Computed values

- stepped (000-1) surface of 4H-SiC (bilayer step height), all other surface sites capped by H, reaction SiCl2(g) → SiCl2* (addition to dangling bonds; the Si atom bridges the two sites) at two neighbouring atoms of a step's edge (bare Si and bare Si), 2.62 nm² supercell: rev-vdW-DF2//r2SCAN+rVV10 (remark: not checked against measurements; a structure isn't fully relaxed; its electronic state is in doubt) E(product) − E(separated reactants) -3.25 eV
- bond cleavage in Mo(NH2)I4* yielding Mo(NH2)I3* and I* on the Mo/N-terminated (001) facet of β-phase Mo2N: harmonic transition-state theory on rev-vdW-DF2 (remark: this method missed its lab check on barriers; no saddle, as the path falls straight to the products) 200 °C forward rate constant, log10(k/s⁻¹) 12.5, 300 °C forward rate constant, log10(k/s⁻¹) 12.5, 400 °C forward rate constant, log10(k/s⁻¹) 12.5
- ferroelectric orthorhombic hafnium oxide, Sn at the Hf position, best-case growth conditions for incorporation, μ_Sn = 0 eV and μ_Hf = -5.74 eV with the elemental standard states as zero: r2SCAN with HSE06 band edges (remark: not checked against measurements) formation energy in the 0 charge state with the Fermi level at the valence band maximum 0.52 eV, formation energy in the -1 charge state with the Fermi level at the valence band maximum 5.13 eV, formation energy in the -2 charge state with the Fermi level at the valence band maximum 9.30 eV, formation energy (EF = Eg/2) 0.52 eV
- HCl-adsorbed rutile TiO2(110) (surface density 7.8 HCl nm⁻², no preadsorbed species), 1.15 nm² supercell: r2SCAN+rVV10 (remark: a rebuilt layer, which a real surface needn't reach; from a provisional projection; sensitive to the slab's thickness) ⟨ICOHP⟩ of H–O bonds, added H bound to 1 O -8.65 eV, ICOBI bond index of the H–O bonds, averaged over added H with O coordination number 1 0.68
- interstitial H near the interface of amorphous HfO2 on amorphous Al2O3, 0.8 Å into the amorphous Al2O3 from interface 2, bonded to 1 O at charge +1, bonded to 2 Hf at charge -1: r²SCAN (remark: one site in one model; not converged with the cell's size; its depth differs with its charge; the same calculation in HSE06 missed its lab check) (+1/-1) charge transition level above the VBM of amorphous HfO2 2.53 eV
- clean (0001) surface of ruthenium, reaction MoO2Cl2 → MoO2Cl* + Cl* at a full inhibitor layer of butylphosphonic acid (bound by BuPO3H2 → PC4H10O3* + ½ H2; 5.7 per nm²), less one molecule per cell,, cell footprint 1.57 nm², gas pressure set to 10 Pa: transition-state theory on optB88-vdW//r2SCAN+rVV10 (remark: not checked against measurements; from a constrained structure, not a true saddle; the product can fall back, so it assumes a further step that takes 1 s; the reference layer relaxed to a lower form; with estimated vibrations) log10 of net reaction events per site per second at 250 °C, disregarding competing reactions -2.8, log10 of net reaction events per site per second at 400 °C, disregarding competing reactions -2.2, log10 of net reaction events per site per second at 550 °C, disregarding competing reactions -3.0
- amorphous In-Zn oxide (In:Zn = 1:3), In atom (neighbours O at 2.00, 2.07, 2.11, 2.23 and 2.24 Å; nearest metal In at 3.18 Å; 3.2 Å from the defect) at interstitial H (charge 0; as H on metal; nearest metals Zn at 1.7 Å, Zn at 1.8 Å, Zn at 2.8 Å, Zn at 2.9 Å and In at 2.9 Å): r²SCAN (remark: a learned potential made the glass; the structure isn't a minimum in HSE06; this form is never the stable one in HSE06) s-orbital spin population in the atom's PAW sphere -0.001 electrons, p spin population ρp inside the atom's PAW sphere -0.001 electrons, spin-up minus spin-down d occupation in the atom's PAW sphere 0.000 electrons
- aqueous conversion of [FeCl3(OH)]⁻ (tetrahedral, sextet) to [FeCl3(OH)(H2O)]⁻ (trigonal bipyramidal, sextet), balancing H2O in the liquid state: LC-ωPBE-D3(BJ)/SMD//B3LYP-D4 with no outer waters (remark: not checked against measurements) standard Gibbs energy difference (products − reactants) at 25 °C 25.3 kJ/mol
- CH2CHCCH on the Al/Ir-terminated (110) surface of IrAl: rev-vdW-DF2 (remark: this method missed its lab check on binding energies) harmonic ΔG_ads at 200 °C, 10 Pa -1.44 eV, harmonic ΔG_ads at 300 °C, 10 Pa -1.13 eV, harmonic ΔG_ads at 400 °C, 10 Pa -0.82 eV
- tetragonal (P42/nmc) HfO2:Y with Y at a cation-site fraction of 12.5% and compensating V_O at an O-site fraction of 3.12%, fully relaxed, single Hf28Y4O62 SQS: HSE (remark: not checked against measurements; the tetragonal cell is distorted, and is tetragonal only on average; the cell is held, and may deform if free) tr(ε∞)/3 4.33
- gas-phase dissociation LaMeCl2⁺ → LaCl2⁺ + CH3: ωB97M-V//ωB97X-D3(BJ) (remark: not checked against measurements) energy of dissociation at 0 K 0.57 eV
- a 6-atom Ni cluster on bare AlN(10-10), lowest heaped or upright form: r2SCAN+rVV10 (remark: the program warned about an electronic state) shortest Ni-Ni internuclear distance in the cluster 2.22 Å, shortest interatomic distance to N in the surface 1.85 Å, sum of the Bader charges of the cluster atoms -0.39 e, ms of the cluster (Hirshfeld, net) 4.3 μB, adhesion energy of the cluster to the support, without cluster relaxation energy (positive = attractive) 10.10 eV
- gas-phase ion-pair formation e⁻ + W(vinyl)Cl5 → WCl5⁻ + C2H3⁺ + e⁻: B2GP-PLYP-D3(BJ)//ωB97X-D3(BJ) (remark: not checked against measurements) Eth (thermochemical, 0 K) 6.92 eV
- gas-phase reaction SiH3(OEt) → SiH3 + OEt: a collision-limit estimate on PBE0-D3(BJ) (remark: not checked against measurements) log₁₀ of the upper-bound high-pressure-limit rate coefficient in s⁻¹ at 200 °C -28.4, log₁₀ of the upper-bound high-pressure-limit rate coefficient in s⁻¹ at 300 °C -20.1, log₁₀ of the upper-bound high-pressure-limit rate coefficient in s⁻¹ at 400 °C -14.3
- (21-30) 180° domain wall in wurtzite MgSe, kinked IDB*, kink spacing 2½ cells, migrating by kink motion, +3% biaxial strain perpendicular to the polar axis: GGA-PBEsol (remark: not checked against measurements) DW energy 60.7 mJ/m², domain-wall motion barrier per unit wall area 37.4 mJ/m², polarisation change across the domain wall 87.7 μC cm⁻²
- bare α-Al2O3(0001), surface Al atom (bonded to 3 O, and to C of the adsorbate; 0.6 Å above the adsorbate-free surface's top heavy atom) beside reacted ZnMe2 (split into CH3Zn (on O) and CH3 (on Al)), coverage 0.73 per nm²: PBEsol ΔSCF on r2SCAN+rVV10 geometries (remark: its lab check passed, but had no case like this; its calibration, in a metal, may not carry over; other products may be lower) Al 2p3/2 XPS binding energy referred to the vacuum level of the surface before adsorption and calibrated to a single measured peak 77.26 eV
- geminal-silanol-terminated α-quartz SiO2(0001) (9.7 OH nm⁻²), etch step (*O)2SiF2 + COF2(g) → (*O)SiF3 + *OCOF (COF2 breaking the Si-O back bond), cell area 1.44 nm²: RPBE//r2SCAN+rVV10 (remark: not checked against measurements) ΔE_ads prior to reaction (< 0 when bound) 0.03 eV, energy change on forming the product from the separated reactants 1.78 eV
- Si(110) with a monolayer of H (one on each outermost Si atom), etch step (*Si)(*SiH)2SiH + HF(g) + HF(g) → (*Si)(*SiH)2SiF + HF(g) + H2(g) (HF replacing H, with a second HF as the proton's relay), cell area 1.25 nm²: rev-vdW-DF2//r2SCAN+rVV10 (remark: not checked against measurements) E_coads (both molecules before reaction, negative when bound) -0.48 eV, reaction energy from separated reactants to separated products -0.98 eV, ΔE_rxn from isolated reactants to adsorbed products (before desorption) -1.31 eV, E_des (both gaseous products together) 0.33 eV
- IGZO (No. 10), defect pair of N at the O position and N at the O position, ordered cation arrangement, most stable geometry at each charge q: HSE (remark: the spin is unsure; the supercell may bias an open shell's anisotropy; not checked against measurements) formation energy relative to the unstrained crystal at -1.5% hydrostatic volume strain, charge +2, Fermi energy at the valence band edge 211 meV, formation energy relative to the unstrained crystal at +1.5% hydrostatic volume strain, charge +2, Fermi energy at the valence band edge -220 meV, change in defect formation energy at -2% biaxial strain in the (001) plane for charge state +2, with the Fermi level at the VBM -96 meV, change in defect formation energy at +2% biaxial strain in the (001) plane for charge state +2, with the Fermi level at the VBM -11 meV, formation energy relative to the unstrained crystal at -1% strain under [100] uniaxial stress, charge +2, Fermi energy at the valence band edge 11 meV, formation energy relative to the unstrained crystal at +1% strain under [100] uniaxial stress, charge +2, Fermi energy at the valence band edge -20 meV
- Al2O3 on Ge(001), Al atom (bonded to 4 O at 1.74 to 1.79 Å; 4.9 Å into the amorphous Al2O3 from the interface) in a stack: PBEsol ΔSCF on HSE06 geometries (remark: atoms' shifts narrowly missed their lab check; one small model of the interface; the frozen core made Al's shifts 12% off in test molecules) Al 2p binding energy shift relative to the average inside the amorphous Al2O3 -0.02 eV, Al 2p BE shift due to initial-state effects, relative to the average BE inside the a-Al2O3 layer 0.00 eV, final-state screening component of the Al 2p XPS shift from the mean line in the bulk-like region of the amorphous Al2O3 -0.02 eV
- F-43m InP host with magnesium incorporated at 3.12% of the indium lattice positions (6.1×10²⁰ cm⁻³), periodic doping, neutral charge state, lattice vectors held at pristine r2SCAN+rVV10 values, SOC off: HSE06 on r2SCAN geometries (remark: not checked against measurements) E_VBM − EF of the pure host at equal hole concentration with a homogeneous compensating background charge 0.185 eV
- Hf-doped stepped Rh(211) (one dopant atom on the Rh site 0.7 Å below the surface): rev-vdW-DF2 (remark: this method missed its lab check on pure metals) substitution energy E_sub (Hf on the Rh site, elemental solid reference states) -2.86 eV, segregation energy ΔE_seg referenced to a like site 4.5 Å beneath the surface (negative values favour this site) -0.61 eV
- amorphous oxide of In and Zn in the atomic ratio 1:2, Zn atom (bonded to 4 O at 1.92 to 2.03 Å), melt-quench model no. 2, without defects: r²SCAN (remark: such values missed their lab check; a learned potential made the glass; the sign means little, as η is near 1) ⁶⁷Zn quadrupole coupling C_Q (eQV_zz/h) 12.7 MHz, EFG asymmetry parameter η 0.96
- gas-phase dissociative electron attachment e⁻ + Mo(cod)(CO) → Mo(CO)⁻ + cod, cod: 1,5-cyclooctadiene: r2SCAN-D4//ωB97X-D3(BJ) (remark: not checked against measurements; a ground state's spin is unsure) Eth (thermochemical, 0 K) 2.07 eV